Crystal; Space group; System; Functional; Result; experimental value
Sr3Zn3SeTeS4; C2; -; HSE06; mean distance from the Zn site to its 6 nearest neighbours 2.836 Å; -
Zr₂PtS₄Se₂; No. 8; -; rev-vdW-DF2; calculated smallest direct gap 0.840 eV; -
calcium orthovanadate; No. 12; -2.25% strain applied along the [010] axis; PBEsol; electron effective mass 1.88 m_e; -
CdHg3STe3; Pmm2; -; SOGGA; calculated band gap 0.0 eV; -
Al4B2N2As3P; P1; at 5 GPa; HSE06; volume 14 Å³/atom; -
CdI2-type hafnium diselenide; -; -; HSE06+D3; "lattice constant a 3.736 Å; lattice constant c 6.332 Å; density 7.300 g/cm³; mean distance to the nearest neighbour 2.660 Å; shortest distance from Se to its first shell of neighbours 2.660 Å; longest distance from Se to its first shell of neighbours 2.660 Å"; a = 3.75 Å (hexagonal), density 7.46 g/cm³
Bi₂GeN₂O₂; No. 164; -; MACE-MPA-0 (machine-learned potential); formation energy -0.2 eV/atom; -
In₄N₃P; No. 8; +2.4% (001) biaxial strain; r2SCAN; calculated band gap 0.0 eV; -
Rb4NaLiB2P4; Cm; -; WC; hole mass (harmonic mean over directions) 1.178 m_e; -
DyHO₂; No. 11; -; HSE06; magnetic moment 1.2 μB/atom; -
Hf₂Zr₂NbN₅; No. 166; -; HISS; volume 11 Å³/atom; -
RaAs2O6; P-31m; -; M05; calculated smallest direct gap 6.561 eV; -